At the transition-state theory on r2SCAN+rVV10 level, the reaction AlMe3 → AlMe2* + Me* (AlMe3 = trimethylaluminium) at a full inhibitor layer of (dimethylamino)trimethylsilane (bound by SiMe3(NMe2) + H* → SiC3H9* + C2H7N; 2.7 per nm²), less one molecule per cell, on amorphous Al2O3 with 7.2 OH per nm² (1.11 nm² cell, gas at 10 Pa) (remark: not checked against measurements; from a constrained structure, not a true saddle; one patch of a glass that a learned potential made; the product can fall back, so it assumes a further step that takes 1 s; the slab has a lower form; with estimated vibrations) shows a log10 of the net rate per site in s⁻¹ at 150 °C, for this reaction in the absence of competing ones of -23.2, a log10 of the net rate per site in s⁻¹ at 250 °C, for this reaction in the absence of competing ones of -19.0 and a log10 of the net rate per site in s⁻¹ at 350 °C, for this reaction in the absence of competing ones of -16.5.
According to transition-state theory on HSE06-D3(BJ)//r2SCAN+rVV10, the reaction O-H* + MoF6 → O-MoF5* + HF at a full inhibitor layer of (dimethylamino)trimethylsilane (bound by SiMe3(NMe2) + H* → SiC3H9* + C2H7N; 2.8 per nm²) on non-crystalline SiO2 with 4.1 surface OH groups per square nanometer (1.45 nm² slab cell, gas phase at 10 Pa) (remark: not checked against measurements; one patch of a glass that a learned potential made; the slab has a lower form; with estimated vibrations) has a log10 of the net rate per site in s⁻¹ at 250 °C, for this reaction in the absence of competing ones of -16.9, a log10 of the net rate per site in s⁻¹ at 400 °C, for this reaction in the absence of competing ones of -13.0 and a log10 of the net rate per site in s⁻¹ at 550 °C, for this reaction in the absence of competing ones of -10.4.
According to transition-state theory on r2SCAN+rVV10, the reaction C2H5S* → C2H5* + S* at a full inhibitor layer of ethanethiol (bound by EtSH → C2H5S* + ½ H2; 6.1 per nm²) on bare W(110) surface (simulation cell cross-section 1.48 nm²) (remark: this method missed its lab check on layers' densities and losses; other bonds change too; the loss may only thin the layer; the product can fall back, so it assumes a further step that takes 1 s; the products may lie far above their lowest places) has a log10 of the net rate per site in s⁻¹ at 150 °C, for this reaction in the absence of competing ones of 5.0, a log10 of the net rate per site in s⁻¹ at 250 °C, for this reaction in the absence of competing ones of 4.0, a log10 of the net rate per site in s⁻¹ at 350 °C, for this reaction in the absence of competing ones of 3.4 and a log10 of the net rate per site in s⁻¹ at 450 °C, for this reaction in the absence of competing ones of 2.9.
According to transition-state theory on r2SCAN+rVV10, the reaction [C6H4N3]* + Ru(EtCp)2 → EtCp* + [C6H4N3]Ru(EtCp) (Ru(EtCp)2 = bis(ethylcyclopentadienyl)ruthenium) at a full inhibitor layer of benzotriazole (bound by benzotriazole + NH2* → C6H4N3* + NH3; 3.4 per nm²), less one molecule per cell, on a-Si3N4 with 4.3 NH2/nm² and 4.3 NH/nm² (1.16 nm² slab cell, gas phase at 10 Pa) (remark: not checked against measurements; from a constrained structure, not a true saddle; its edge-sharing tetrahedra may be unusually reactive; one patch of a glass that a learned potential made; the final products' energy is unknown; the slab has a lower form; with estimated vibrations) has a log10 of the net rate per site in s⁻¹ at 150 °C, for this reaction in the absence of competing ones of -53.7, a log10 of the net rate per site in s⁻¹ at 250 °C, for this reaction in the absence of competing ones of -43.7 and a log10 of the net rate per site in s⁻¹ at 350 °C, for this reaction in the absence of competing ones of -36.9.